Relaxed structures from a DFT study of these cases:
- an N vacancy with added H near the interface of h-BN on monolayer MoS2
- an N vacancy near the interface of h-BN on monolayer MoS2

They can include metastable forms and reference structures, such as a clean host or a free molecule. Learned potentials proposed many of the starting structures, and made any amorphous part.

A periodic cell (B126HMo26N126S52, charge +1), relaxed in r2SCAN+rVV10:
331
Lattice="11.4384 0 0 0 19.8119 0 0 0 16.3476" pbc="T T T"
S 1.692 0.698 1.524
S 10.049 1.461 1.526
S 6.969 2.226 1.53
S 3.892 2.986 1.531
S 0.812 3.748 1.531
S 9.167 4.512 1.536
S 6.089 5.273 1.538
S 3.013 6.034 1.535
S 11.37 6.797 1.535
S 8.288 7.557 1.539
S 5.211 8.317 1.537
S 2.132 9.08 1.532
S 10.49 9.841 1.533
S 7.411 10.6 1.532
S 4.331 11.363 1.529
S 1.25 12.128 1.527
S 9.611 12.889 1.526
S 6.533 13.651 1.525
S 3.45 14.415 1.523
S 0.371 15.178 1.521
S 8.734 15.94 1.521
S 5.654 16.703 1.521
S 2.572 17.464 1.521
S 10.931 18.225 1.521
S 7.852 18.989 1.523
S 4.772 19.751 1.524
Mo 11.37 0.189 3.079
Mo 8.29 0.952 3.082
Mo 5.211 1.714 3.083
Mo 2.132 2.474 3.084
Mo 10.49 3.237 3.086
Mo 7.409 4.001 3.09
Mo 4.33 4.762 3.091
Mo 1.252 5.525 3.089
Mo 9.61 6.288 3.092
Mo 6.529 7.049 3.094
Mo 3.451 7.811 3.09
Mo 0.372 8.574 3.089
Mo 8.73 9.335 3.09
Mo 5.65 10.096 3.088
Mo 2.571 10.86 3.084
Mo 10.93 11.622 3.083
Mo 7.852 12.383 3.083
Mo 4.771 13.146 3.081
Mo 1.691 13.909 3.079
Mo 10.052 14.67 3.078
Mo 6.973 15.432 3.078
Mo 3.892 16.195 3.077
Mo 0.812 16.956 3.076
Mo 9.172 17.717 3.077
Mo 6.093 18.48 3.078
Mo 3.012 19.24 3.078
S 1.692 0.693 4.636
S 10.05 1.455 4.638
S 6.969 2.218 4.64
S 3.891 2.98 4.641
S 0.813 3.743 4.642
S 9.169 4.507 4.645
S 6.089 5.269 4.648
S 3.012 6.033 4.646
S 11.373 6.797 4.645
S 8.29 7.559 4.649
S 5.209 8.32 4.647
S 2.131 9.085 4.643
S 10.492 9.847 4.643
S 7.411 10.607 4.643
S 4.329 11.369 4.64
S 1.25 12.133 4.637
S 9.612 12.894 4.637
S 6.532 13.656 4.636
S 3.45 14.419 4.634
S 0.371 15.18 4.633
S 8.734 15.941 4.633
S 5.653 16.703 4.633
S 2.571 17.463 4.633
S 10.931 18.222 4.633
S 7.852 18.985 4.634
S 4.772 19.746 4.635
B 4.915 0.091 7.946
N 6.278 0.564 7.947
N 3.825 7.639 7.947
N 0.558 10.469 7.948
N 10.362 15.187 7.943
B 10.635 16.602 7.929
N 0.559 17.073 7.927
N 9.545 17.546 7.931
B 0.831 18.488 7.938
N 2.193 18.961 7.947
B 9.819 18.96 7.943
N 8.729 0.093 7.96
B 2.464 0.563 7.962
B 0.014 1.035 7.994
N 3.826 1.036 7.952
N 1.375 1.508 8.001
B 9.002 1.506 7.995
B 6.55 1.977 7.963
N 10.363 1.979 8.032
B 4.097 2.45 7.963
N 7.912 2.451 8.004
B 1.646 2.921 8.019
N 5.46 2.923 7.963
N 3.007 3.394 7.996
B 8.185 3.863 8.024
B 5.73 4.335 7.971
B 3.278 4.808 7.983
N 7.094 4.809 8.013
B 0.829 5.279 8.037
N 4.642 5.281 7.965
N 2.19 5.752 8.004
B 9.819 5.75 8.046
B 7.366 6.223 7.989
N 11.178 6.223 8.045
B 4.912 6.696 7.95
N 8.727 6.695 8.031
B 2.462 7.167 7.968
N 6.277 7.167 7.968
B 0.012 7.638 7.992
N 1.373 8.11 7.97
B 9.001 8.113 7.985
B 6.549 8.586 7.961
N 10.361 8.582 7.978
B 4.097 9.056 7.954
N 7.911 9.055 7.973
B 1.647 9.527 7.954
N 5.46 9.527 7.969
N 3.009 9.998 7.965
B 10.634 9.999 7.952
B 8.183 10.473 7.974
B 5.732 10.945 8.003
N 9.545 10.942 7.96
B 3.282 11.415 7.996
N 7.094 11.415 8.01
B 0.832 11.886 7.958
N 4.644 11.886 8.034
N 2.193 12.357 7.993
B 9.817 12.359 7.963
B 7.366 12.831 8.023
N 11.18 12.828 7.953
N 8.728 13.301 7.994
B 2.466 13.773 8.005
B 0.014 14.244 7.952
N 3.827 14.243 8.049
N 1.377 14.714 7.971
B 9 14.716 7.976
B 6.549 15.188 8.034
B 4.099 15.658 8.026
N 7.91 15.659 7.997
B 1.649 16.13 7.96
N 5.46 16.13 8.032
N 3.01 16.601 7.987
B 8.183 17.073 7.962
B 5.732 17.544 7.985
B 3.282 18.016 7.962
N 7.094 18.017 7.965
N 4.643 18.488 7.964
B 7.367 19.431 7.951
N 11.18 19.434 7.951
B 10.636 3.392 8.056
N 0.557 3.866 8.063
N 9.545 4.337 8.07
B 4.916 13.302 8.052
N 6.277 13.773 8.06
N 4.922 0.084 11.243
B 8.736 0.078 11.241
B 6.283 0.547 11.239
N 2.471 0.557 11.247
N 0.021 1.03 11.247
B 3.831 1.022 11.242
B 1.383 1.498 11.247
N 9.009 1.498 11.237
N 6.557 1.968 11.232
B 10.371 1.968 11.243
N 4.105 2.442 11.237
B 7.919 2.425 11.229
N 1.657 2.918 11.247
B 5.463 2.898 11.229
B 3.017 3.384 11.242
N 10.643 3.39 11.247
B 0.571 3.859 11.244
N 8.193 3.854 11.24
N 5.741 4.326 11.241
B 9.562 4.325 11.245
N 3.295 4.805 11.245
N 0.845 5.277 11.238
B 4.646 5.272 11.245
N 9.833 5.749 11.241
B 2.204 5.75 11.238
B 11.207 6.224 11.23
N 4.922 6.694 11.242
N 2.474 7.165 11.234
N 0.026 7.637 11.232
B 3.824 7.646 11.23
B 1.387 8.114 11.235
N 9.015 8.108 11.242
N 6.555 8.581 11.244
B 10.386 8.589 11.231
N 4.105 9.053 11.234
B 7.922 9.06 11.248
N 1.656 9.524 11.24
B 5.458 9.537 11.232
B 3.014 10.002 11.24
N 10.645 9.995 11.239
B 0.569 10.472 11.242
N 8.191 10.462 11.249
N 5.739 10.939 11.24
B 9.556 10.941 11.246
N 3.288 11.411 11.246
B 7.1 11.413 11.246
N 0.838 11.882 11.248
B 4.647 11.887 11.245
N 9.824 12.35 11.25
B 2.198 12.356 11.248
B 11.186 12.825 11.249
N 4.922 13.296 11.25
B 5.466 16.123 11.25
B 3.015 16.595 11.25
N 10.641 16.595 11.25
B 0.564 17.066 11.249
N 8.19 17.066 11.249
N 5.739 17.538 11.248
B 9.552 17.536 11.248
N 3.287 18.011 11.249
B 7.1 18.006 11.247
N 0.836 18.482 11.248
B 4.649 18.478 11.247
B 2.198 18.951 11.248
N 9.825 18.953 11.246
N 7.374 19.423 11.243
B 11.186 19.423 11.247
B 7.092 4.737 11.281
B 8.801 6.713 11.281
B 6.238 7.206 11.285
N 7.373 12.821 11.251
B 8.735 13.296 11.251
N 2.47 13.768 11.251
B 6.283 13.768 11.25
N 0.019 14.238 11.251
B 3.832 14.24 11.25
B 1.381 14.711 11.25
N 9.007 14.708 11.251
N 6.556 15.18 11.251
B 10.368 15.181 11.25
N 4.104 15.653 11.251
B 7.917 15.651 11.25
N 1.653 16.125 11.25
N 7.377 6.218 11.53
H 7.385 6.214 12.57
N 0.564 3.858 14.441
B 4.923 13.294 14.449
N 6.285 13.765 14.441
N 8.736 0.086 14.535
B 2.471 0.555 14.531
B 0.021 1.027 14.5
N 3.833 1.029 14.544
N 1.382 1.501 14.492
B 9.01 1.497 14.509
N 10.37 1.972 14.469
B 4.103 2.441 14.545
N 7.919 2.444 14.52
B 1.653 2.913 14.479
N 3.015 3.387 14.509
B 10.644 3.383 14.457
B 8.195 3.853 14.535
N 9.552 4.329 14.475
B 3.284 4.8 14.537
B 0.836 5.271 14.473
N 2.197 5.744 14.506
B 9.828 5.741 14.514
N 11.184 6.215 14.48
B 2.468 7.159 14.545
B 0.02 7.631 14.526
N 1.38 8.102 14.535
N 10.368 8.574 14.55
B 1.654 9.52 14.549
N 3.017 9.99 14.539
B 5.74 10.938 14.513
B 3.29 11.408 14.506
N 7.101 11.407 14.504
B 0.839 11.879 14.541
N 4.651 11.878 14.47
N 2.201 12.349 14.505
B 9.825 12.352 14.54
B 7.373 12.824 14.482
N 11.187 12.821 14.547
N 8.735 13.293 14.508
B 2.473 13.765 14.494
B 0.022 14.237 14.547
N 3.834 14.236 14.451
N 1.384 14.707 14.527
B 9.007 14.709 14.522
B 6.557 15.18 14.465
B 4.106 15.651 14.473
N 7.918 15.651 14.5
B 1.656 16.122 14.538
N 5.467 16.123 14.467
N 3.017 16.593 14.512
B 8.191 17.066 14.533
B 5.74 17.537 14.512
B 3.289 18.008 14.534
N 7.101 18.01 14.53
N 4.65 18.481 14.532
N 2.2 18.953 14.547
B 9.826 18.953 14.55
B 7.374 19.423 14.545
N 11.187 19.426 14.541
B 4.922 0.083 14.551
N 6.285 0.557 14.553
B 6.557 1.969 14.553
N 5.467 2.915 14.563
B 5.734 4.326 14.592
N 7.102 4.802 14.587
N 4.648 5.273 14.588
B 4.916 6.687 14.617
N 8.733 6.686 14.569
N 6.285 7.159 14.639
N 3.832 7.631 14.584
B 9.009 8.108 14.58
B 6.556 8.582 14.608
B 4.104 9.049 14.569
N 7.918 9.047 14.583
N 5.468 9.52 14.565
B 10.642 9.993 14.56
N 0.565 10.462 14.552
B 8.191 10.468 14.551
N 9.552 10.935 14.551
N 10.369 15.179 14.555
B 10.642 16.595 14.567
N 0.566 17.066 14.569
N 9.552 17.538 14.562
B 0.838 18.481 14.556
B 7.374 6.215 14.661

A periodic cell (B126HMo26N126S52, charge +1), relaxed in r2SCAN+rVV10:
331
Lattice="11.4384 0 0 0 19.8119 0 0 0 16.3476" pbc="T T T"
S 1.986 0.04 1.533
S 10.344 0.798 1.53
S 7.264 1.559 1.528
S 4.184 2.323 1.529
S 1.107 3.083 1.527
S 9.464 3.839 1.52
S 6.378 4.605 1.519
S 3.303 5.372 1.523
S 0.232 6.135 1.518
S 8.584 6.9 1.497
S 5.496 7.667 1.517
S 2.425 8.428 1.521
S 10.791 9.194 1.518
S 7.701 9.959 1.519
S 4.622 10.716 1.524
S 1.547 11.478 1.527
S 9.905 12.242 1.528
S 6.824 13.001 1.53
S 3.745 13.76 1.531
S 0.664 14.523 1.533
S 9.024 15.285 1.534
S 5.947 16.045 1.534
S 2.865 16.807 1.535
S 11.222 17.569 1.534
S 8.146 18.329 1.534
S 5.067 19.091 1.533
Mo 8.585 0.296 3.087
Mo 5.506 1.058 3.086
Mo 2.425 1.819 3.085
Mo 10.784 2.579 3.081
Mo 7.703 3.341 3.077
Mo 4.623 4.105 3.078
Mo 1.544 4.865 3.077
Mo 9.903 5.627 3.064
Mo 6.821 6.392 3.063
Mo 3.742 7.154 3.074
Mo 0.666 7.916 3.073
Mo 9.024 8.68 3.063
Mo 5.942 9.442 3.074
Mo 2.864 10.203 3.079
Mo 11.225 10.967 3.079
Mo 8.145 11.729 3.08
Mo 5.064 12.488 3.084
Mo 1.985 13.251 3.087
Mo 10.344 14.014 3.087
Mo 7.265 14.775 3.089
Mo 4.186 15.536 3.09
Mo 1.105 16.299 3.091
Mo 9.464 17.062 3.09
Mo 6.387 17.823 3.09
Mo 3.307 18.585 3.09
Mo 0.225 19.346 3.089
S 1.986 0.046 4.645
S 10.343 0.806 4.642
S 7.266 1.569 4.64
S 4.186 2.332 4.639
S 1.104 3.091 4.637
S 9.463 3.854 4.629
S 6.383 4.618 4.627
S 3.303 5.377 4.632
S 0.221 6.136 4.626
S 8.582 6.9 4.614
S 5.504 7.661 4.625
S 2.423 8.423 4.632
S 10.781 9.185 4.627
S 7.706 9.946 4.627
S 4.624 10.707 4.635
S 1.545 11.47 4.638
S 9.904 12.233 4.638
S 6.826 12.993 4.64
S 3.745 13.754 4.643
S 0.664 14.519 4.644
S 9.024 15.282 4.645
S 5.947 16.043 4.646
S 2.866 16.806 4.647
S 11.222 17.57 4.647
S 8.146 18.332 4.646
S 5.068 19.095 4.646
N 8.645 0.294 7.93
B 8.918 1.709 7.941
N 10.279 2.182 7.948
N 2.926 3.596 7.947
B 3.198 5.011 7.947
B 2.38 7.37 7.946
N 3.743 7.841 7.939
B 4.015 9.257 7.931
B 1.563 9.729 7.939
N 5.377 9.727 7.948
N 2.925 10.2 7.921
B 5.649 11.144 7.948
B 3.198 11.617 7.941
B 9.735 19.162 7.948
B 4.831 0.293 7.992
B 2.381 0.764 7.991
N 6.193 0.766 7.959
N 3.742 1.237 7.981
B 11.369 1.236 7.956
N 1.292 1.709 7.964
B 6.466 2.18 7.953
B 4.015 2.651 7.955
N 7.828 2.654 7.956
B 1.564 3.124 7.955
N 5.377 3.124 7.955
B 10.551 3.596 7.973
N 0.474 4.069 7.971
B 8.101 4.068 7.988
B 5.65 4.539 7.969
N 9.462 4.541 8.008
N 7.012 5.012 8.004
B 0.746 5.483 7.977
N 4.561 5.483 7.959
N 2.108 5.955 7.955
B 9.735 5.955 8.024
B 7.283 6.426 8.016
N 11.095 6.427 8.014
B 4.832 6.898 7.962
N 8.645 6.898 8.048
N 6.194 7.369 7.999
B 11.367 7.842 7.994
N 1.29 8.313 7.957
B 8.917 8.314 8.022
B 6.466 8.785 7.983
N 10.278 8.785 8.012
N 7.828 9.256 8.007
B 10.551 10.2 7.975
N 0.474 10.672 7.95
B 8.1 10.672 7.975
N 9.461 11.143 7.97
N 7.011 11.615 7.957
B 0.747 12.088 7.955
N 4.56 12.088 7.95
N 2.109 12.56 7.963
B 9.735 12.56 7.955
B 7.283 13.032 7.958
N 11.097 13.031 7.962
B 4.832 13.504 7.986
N 8.645 13.502 7.952
B 2.382 13.976 8.008
N 6.194 13.975 7.981
N 3.743 14.447 8.029
B 11.37 14.447 7.987
N 1.293 14.918 8.028
B 8.918 14.918 7.962
B 6.465 15.391 7.997
N 10.28 15.389 7.978
N 7.827 15.861 7.973
B 1.565 16.333 8.049
N 5.376 16.333 8.04
B 10.553 16.804 7.986
N 0.476 17.275 8.026
B 8.1 17.276 7.967
B 5.648 17.748 8.021
N 9.463 17.747 7.958
N 7.01 18.219 7.977
B 0.748 18.69 8.009
N 4.559 18.691 8.037
N 2.109 19.162 8.032
B 7.283 19.634 7.953
N 11.097 19.634 7.965
B 4.015 15.862 8.055
N 2.926 16.804 8.078
B 3.198 18.219 8.055
B 8.645 6.899 11.117
B 7.826 2.648 11.243
N 10.551 3.597 11.241
B 0.475 4.067 11.243
N 8.1 4.068 11.225
N 5.649 4.54 11.241
B 9.462 4.534 11.207
B 7.008 5.006 11.207
N 0.747 5.484 11.241
B 4.559 5.483 11.241
B 2.11 5.956 11.247
N 9.733 5.956 11.187
N 7.284 6.427 11.188
B 11.102 6.428 11.207
N 4.832 6.899 11.239
B 6.189 7.374 11.206
B 3.742 7.844 11.245
N 11.369 7.842 11.224
B 1.294 8.316 11.24
N 8.917 8.312 11.187
N 6.466 8.786 11.223
B 10.284 8.789 11.207
B 7.824 9.263 11.206
B 5.374 9.732 11.24
N 10.551 10.2 11.24
B 0.475 10.675 11.248
N 8.099 10.672 11.239
B 9.461 11.147 11.241
B 7.009 11.618 11.248
N 4.831 0.295 11.262
B 8.643 0.292 11.258
N 2.38 0.767 11.263
B 6.192 0.764 11.258
B 3.741 1.236 11.26
N 11.367 1.238 11.261
B 1.291 1.708 11.259
N 8.916 1.709 11.255
N 6.465 2.181 11.255
B 10.278 2.178 11.25
N 4.014 2.654 11.261
N 1.563 3.126 11.259
B 5.375 3.122 11.25
B 2.925 3.595 11.257
N 3.198 5.012 11.256
N 2.381 7.371 11.252
N 4.015 9.258 11.251
N 1.564 9.729 11.252
B 2.925 10.203 11.252
N 5.648 11.144 11.252
N 3.197 11.616 11.258
N 0.746 12.087 11.258
B 4.558 12.09 11.255
B 2.108 12.561 11.257
N 9.733 12.558 11.257
N 7.282 13.03 11.259
B 11.095 13.032 11.257
N 4.831 13.502 11.259
B 8.643 13.503 11.258
N 2.38 13.974 11.26
B 6.192 13.975 11.259
B 3.741 14.447 11.259
N 11.367 14.445 11.261
B 1.29 14.918 11.259
N 8.916 14.917 11.262
N 6.465 15.389 11.261
B 10.277 15.389 11.26
N 4.013 15.861 11.26
B 7.826 15.861 11.26
N 1.562 16.332 11.261
B 5.375 16.332 11.259
B 2.924 16.804 11.259
N 10.549 16.804 11.262
B 0.473 17.275 11.26
N 8.099 17.275 11.262
N 5.648 17.747 11.261
B 9.46 17.746 11.261
N 3.196 18.22 11.261
B 7.009 18.218 11.26
N 0.745 18.691 11.262
B 4.558 18.69 11.26
B 2.107 19.162 11.261
N 9.733 19.163 11.262
N 7.282 19.634 11.261
B 11.095 19.633 11.26
H 8.632 6.897 13.163
N 8.637 6.898 14.203
N 2.923 16.805 14.443
B 4.827 0.291 14.526
B 2.377 0.76 14.529
N 3.737 1.235 14.539
B 8.093 4.058 14.522
N 9.46 4.537 14.509
N 7.001 5.01 14.512
B 0.751 5.473 14.55
B 9.775 5.912 14.453
B 7.216 6.404 14.461
N 11.091 6.424 14.5
N 6.183 7.367 14.514
B 11.367 7.845 14.511
B 8.922 8.377 14.453
B 6.453 8.79 14.521
N 10.271 8.79 14.502
N 7.822 9.261 14.507
B 10.55 10.217 14.549
N 2.106 12.561 14.548
B 4.828 13.507 14.527
B 2.379 13.978 14.506
N 6.189 13.977 14.536
N 3.74 14.447 14.486
B 11.367 14.451 14.533
N 1.29 14.919 14.491
B 6.462 15.394 14.523
N 10.277 15.391 14.545
B 4.012 15.863 14.464
N 7.824 15.864 14.549
B 1.562 16.334 14.471
N 5.373 16.335 14.481
B 10.55 16.806 14.535
N 0.472 17.275 14.495
B 5.645 17.749 14.499
B 3.195 18.218 14.466
N 7.006 18.221 14.543
B 0.745 18.688 14.511
N 4.556 18.691 14.483
N 2.105 19.161 14.488
N 8.641 0.296 14.588
N 6.189 0.767 14.557
B 11.367 1.23 14.567
N 1.288 1.706 14.559
B 8.915 1.705 14.577
B 6.459 2.177 14.564
N 10.276 2.179 14.577
B 4.007 2.645 14.568
N 7.824 2.657 14.559
B 1.561 3.116 14.571
N 5.37 3.122 14.569
N 2.92 3.593 14.579
B 10.556 3.582 14.555
N 0.47 4.066 14.559
B 5.63 4.529 14.558
B 3.189 5.004 14.577
N 4.552 5.481 14.567
N 2.102 5.952 14.568
B 4.81 6.893 14.56
B 2.371 7.367 14.567
N 3.732 7.84 14.575
N 1.279 8.312 14.55
B 4.006 9.257 14.574
B 1.558 9.732 14.57
N 5.373 9.725 14.557
N 2.919 10.199 14.584
N 0.469 10.675 14.568
B 8.095 10.69 14.551
B 5.643 11.149 14.562
N 9.457 11.147 14.558
B 3.193 11.619 14.566
N 7.005 11.618 14.564
B 0.745 12.095 14.561
N 4.556 12.087 14.558
B 9.731 12.569 14.569
B 7.278 13.039 14.563
N 11.093 13.033 14.559
N 8.641 13.506 14.572
B 8.914 14.923 14.56
B 8.097 17.278 14.554
N 9.459 17.748 14.563
B 9.732 19.161 14.572
B 7.279 19.633 14.564
N 11.094 19.632 14.556

A periodic cell (B126HMo26N126S52, net moment 1 μB), relaxed in r2SCAN+rVV10:
331
Lattice="11.4384 0 0 0 19.8119 0 0 0 16.3476" pbc="T T T"
S 4.612 0.053 1.524
S 1.532 0.814 1.524
S 9.888 1.578 1.526
S 6.81 2.342 1.53
S 3.733 3.102 1.531
S 0.651 3.865 1.531
S 9.007 4.628 1.535
S 5.931 5.389 1.541
S 2.854 6.15 1.537
S 11.209 6.911 1.535
S 8.128 7.671 1.541
S 5.051 8.431 1.541
S 1.972 9.194 1.534
S 10.329 9.954 1.533
S 7.25 10.714 1.534
S 4.17 11.477 1.531
S 1.09 12.241 1.527
S 9.451 13.002 1.526
S 6.371 13.766 1.526
S 3.289 14.53 1.523
S 0.212 15.292 1.522
S 8.573 16.055 1.522
S 5.492 16.818 1.522
S 2.411 17.578 1.521
S 10.771 18.34 1.522
S 7.691 19.105 1.523
Mo 11.21 0.304 3.079
Mo 8.13 1.068 3.082
Mo 5.051 1.829 3.084
Mo 1.972 2.59 3.084
Mo 10.329 3.354 3.087
Mo 7.25 4.116 3.091
Mo 4.172 4.878 3.092
Mo 1.092 5.641 3.09
Mo 9.449 6.403 3.093
Mo 6.37 7.164 3.097
Mo 3.291 7.926 3.093
Mo 0.212 8.688 3.089
Mo 8.57 9.449 3.092
Mo 5.49 10.211 3.091
Mo 2.41 10.974 3.086
Mo 10.77 11.736 3.084
Mo 7.691 12.497 3.084
Mo 4.609 13.261 3.082
Mo 1.53 14.023 3.079
Mo 9.892 14.784 3.079
Mo 6.812 15.547 3.078
Mo 3.73 16.309 3.078
Mo 0.651 17.07 3.077
Mo 9.012 17.832 3.078
Mo 5.931 18.594 3.078
Mo 2.851 19.354 3.079
S 4.611 0.048 4.635
S 1.531 0.808 4.636
S 9.889 1.572 4.638
S 6.809 2.334 4.641
S 3.732 3.095 4.642
S 0.652 3.859 4.642
S 9.009 4.623 4.646
S 5.931 5.384 4.65
S 2.852 6.148 4.647
S 11.211 6.912 4.646
S 5.05 8.435 4.65
S 1.97 9.2 4.644
S 10.332 9.96 4.643
S 7.251 10.721 4.645
S 4.167 11.485 4.642
S 1.09 12.247 4.638
S 9.452 13.008 4.638
S 6.37 13.771 4.637
S 3.288 14.534 4.635
S 0.212 15.294 4.634
S 8.573 16.056 4.634
S 5.491 16.818 4.633
S 2.41 17.577 4.633
S 10.77 18.338 4.634
S 7.691 19.101 4.635
S 8.131 7.673 4.65
N 6.337 0.526 7.945
B 5.792 4.301 7.942
N 7.155 4.771 7.938
N 4.702 5.243 7.944
B 7.426 6.187 7.933
B 4.975 6.659 7.931
N 8.789 6.658 7.948
N 6.337 7.131 7.909
N 3.885 7.603 7.936
B 9.06 8.074 7.944
B 6.609 8.546 7.936
N 10.422 8.545 7.95
B 4.159 9.018 7.946
N 7.972 9.018 7.941
B 1.707 9.489 7.948
B 10.694 9.961 7.949
N 0.618 10.433 7.943
B 1.708 16.093 7.944
B 10.694 16.565 7.941
N 0.618 17.037 7.925
N 9.604 17.508 7.949
B 0.89 18.453 7.946
B 4.975 0.055 7.954
N 8.789 0.055 7.961
B 2.524 0.528 7.983
B 0.074 0.999 8.008
N 3.885 0.999 7.972
N 1.435 1.471 8.024
B 9.062 1.471 7.985
B 6.61 1.942 7.951
N 10.423 1.942 8.026
B 4.157 2.414 7.979
N 7.972 2.413 7.969
B 1.707 2.886 8.04
N 5.519 2.885 7.951
N 3.068 3.357 8.015
B 10.695 3.357 8.041
B 8.244 3.829 7.974
N 9.606 4.3 8.015
B 3.34 4.772 7.991
B 0.89 5.243 8.033
N 2.251 5.715 8.007
B 9.878 5.715 7.995
N 11.239 6.186 8.012
B 2.524 7.13 7.968
B 0.073 7.601 7.973
N 1.434 8.073 7.961
N 5.52 9.491 7.954
N 3.07 9.961 7.955
B 8.243 10.434 7.976
B 5.793 10.905 8.001
N 9.605 10.905 7.968
B 3.342 11.376 7.984
N 7.154 11.377 8.018
B 0.891 11.848 7.954
N 4.704 11.848 8.023
N 2.253 12.32 7.974
B 9.876 12.32 7.981
B 7.426 12.792 8.04
N 11.239 12.792 7.958
B 4.976 13.263 8.043
N 8.787 13.264 8.019
B 2.525 13.734 7.983
B 0.073 14.206 7.953
N 3.886 14.206 8.022
N 1.435 14.677 7.95
B 9.059 14.678 8
B 6.609 15.149 8.039
N 10.421 15.15 7.957
B 4.159 15.62 8.004
N 7.97 15.621 8.016
N 5.52 16.092 8.021
N 3.07 16.564 7.962
B 8.242 17.036 7.978
B 5.792 17.507 7.982
B 3.341 17.98 7.956
N 7.153 17.979 7.97
N 4.703 18.451 7.959
N 2.252 18.924 7.954
B 9.878 18.924 7.956
B 7.426 19.395 7.954
N 11.24 19.396 7.965
N 0.618 3.829 8.062
N 6.337 13.735 8.065
N 9.062 1.467 11.247
N 6.61 1.941 11.247
B 10.423 1.94 11.247
N 4.159 2.413 11.247
B 7.973 2.41 11.237
N 1.707 2.882 11.247
B 5.521 2.886 11.242
B 3.067 3.354 11.237
N 10.696 3.354 11.242
B 0.618 3.827 11.243
N 8.247 3.823 11.216
N 5.793 4.301 11.226
B 9.607 4.298 11.223
N 3.337 4.768 11.216
B 7.159 4.768 11.199
N 0.89 5.242 11.239
B 4.697 5.242 11.199
B 2.25 5.714 11.223
N 9.882 5.713 11.216
N 7.441 6.174 11.165
B 11.241 6.186 11.233
N 4.956 6.653 11.165
B 8.792 6.654 11.199
N 2.518 7.131 11.216
N 0.071 7.603 11.243
B 3.88 7.601 11.199
B 1.431 8.075 11.237
N 9.058 8.074 11.227
B 10.42 8.546 11.242
N 6.613 8.566 11.166
N 4.159 9.017 11.227
B 7.972 9.025 11.2
N 1.707 9.49 11.249
B 5.521 9.497 11.2
B 3.07 9.961 11.244
N 10.695 9.962 11.248
N 8.246 10.439 11.216
N 5.792 10.912 11.217
B 9.607 10.908 11.238
N 3.341 11.377 11.248
B 7.155 11.38 11.224
B 4.703 11.852 11.238
N 9.879 12.322 11.248
N 7.428 12.795 11.243
N 4.975 13.266 11.248
B 8.789 13.265 11.247
B 6.337 13.737 11.247
N 4.976 0.055 11.254
B 8.789 0.053 11.251
N 2.525 0.526 11.252
B 6.338 0.527 11.252
N 0.074 0.996 11.252
B 3.887 0.998 11.252
B 1.435 1.468 11.251
B 0.618 10.433 11.252
N 0.89 11.849 11.254
B 2.252 12.32 11.252
B 11.241 12.793 11.252
N 2.525 13.736 11.253
N 0.074 14.208 11.253
B 3.886 14.208 11.252
B 1.436 14.679 11.253
N 9.062 14.68 11.251
N 6.61 15.152 11.251
B 10.423 15.151 11.252
N 4.159 15.623 11.252
B 7.972 15.623 11.251
N 1.708 16.094 11.252
B 5.521 16.095 11.252
B 3.07 16.566 11.252
N 10.696 16.565 11.252
B 0.619 17.037 11.252
N 8.244 17.038 11.252
N 5.793 17.509 11.253
B 9.606 17.508 11.252
N 3.342 17.98 11.253
B 7.155 17.98 11.252
N 0.891 18.451 11.252
B 4.704 18.452 11.253
B 2.253 18.923 11.252
N 9.878 18.922 11.252
N 7.427 19.395 11.252
B 11.24 19.394 11.252
B 6.337 7.131 11.358
H 6.337 7.131 12.724
N 0.619 3.831 14.433
N 6.338 13.735 14.435
B 4.976 0.057 14.547
N 8.79 0.057 14.536
B 2.525 0.529 14.515
B 0.075 1.001 14.488
N 3.887 1.001 14.528
N 1.436 1.473 14.472
B 9.063 1.472 14.513
N 10.424 1.944 14.47
B 4.158 2.416 14.528
N 7.973 2.416 14.537
B 1.708 2.888 14.456
N 3.07 3.36 14.489
B 10.696 3.358 14.459
N 9.606 4.302 14.501
B 3.34 4.774 14.537
B 0.89 5.245 14.467
N 2.252 5.717 14.507
B 9.879 5.715 14.533
N 11.239 6.188 14.49
B 0.073 7.602 14.531
N 1.435 8.074 14.543
B 5.794 10.906 14.53
N 9.605 10.905 14.537
B 3.344 11.377 14.523
N 7.155 11.377 14.5
B 0.892 11.849 14.543
N 4.705 11.848 14.484
N 2.254 12.32 14.524
B 9.878 12.321 14.517
B 7.427 12.792 14.463
N 11.24 12.792 14.538
B 4.977 13.263 14.457
N 8.788 13.264 14.479
B 2.527 13.735 14.516
B 0.074 14.207 14.545
N 3.888 14.206 14.477
N 1.437 14.678 14.549
B 9.06 14.679 14.499
B 6.61 15.15 14.46
N 10.422 15.15 14.542
B 4.16 15.621 14.496
N 7.971 15.622 14.484
N 5.521 16.093 14.48
N 3.071 16.565 14.539
B 8.244 17.037 14.523
B 5.793 17.508 14.519
B 3.342 17.981 14.545
N 7.155 17.98 14.531
N 4.704 18.453 14.542
N 2.253 18.926 14.546
B 9.879 18.925 14.542
B 7.428 19.396 14.545
N 11.241 19.398 14.533
N 6.338 0.528 14.555
B 6.611 1.944 14.557
N 5.521 2.888 14.566
B 8.246 3.83 14.556
B 5.793 4.301 14.617
N 7.156 4.773 14.639
N 4.702 5.246 14.63
N 8.789 6.658 14.625
B 2.523 7.131 14.56
N 3.886 7.603 14.639
B 9.062 8.075 14.612
N 10.422 8.546 14.563
B 4.159 9.019 14.612
N 7.972 9.02 14.634
B 1.708 9.489 14.557
N 5.522 9.491 14.622
N 3.071 9.961 14.561
B 10.695 9.962 14.555
N 0.619 10.433 14.554
B 8.244 10.435 14.554
B 1.709 16.094 14.557
B 10.695 16.566 14.559
N 0.619 17.038 14.576
N 9.605 17.509 14.552
B 0.891 18.454 14.554
B 7.433 6.184 14.7
B 4.97 6.658 14.702
B 6.612 8.554 14.697
N 6.338 7.132 14.79
